With PBE0-D3(BJ)//ωB97X-D3(BJ), we obtain for the gas-phase dissociative electron attachment e⁻ + P(NEtMe)2(OH) → P(NEtMe)2 + OH⁻ (remark: not checked against measurements) a thermochemical threshold E_th(0 K) of 2.42 eV.
Calculations on the K(Zr) defect in ferroelectric orthorhombic ZrO2 with r²SCAN yield a shortest K–O bond length, q = +1 of 2.43 Å and a distance of the K atom from the lattice site, charge +1 of 0.50 Å.